DFT results

bare monoclinic HfO2(001), surface O atom (bonded to 2 Hf, and to Al of the adsorbate; 0.1 Å above the adsorbate-free surface's top heavy atom; O-Hf 1.98 to 2.39 Å, O-adsorbate Al 1.79 Å) beside reacted AlEt3 (split into C4H10Al (on Hf and O) and C2H5 (on Hf)), coverage 0.95 per nm² by PBEsol ΔSCF on r2SCAN+rVV10 geometries (remark: its lab check passed, but had no case like this; the surface is metastable, as it has a lower form; other products may be lower) -> O 1s binding energy (referenced to the vacuum level of the adsorbate-free surface, calibrated to one measured line) 535.68 eV, ΔEB(O 1s) relative to the substrate line -0.50 eV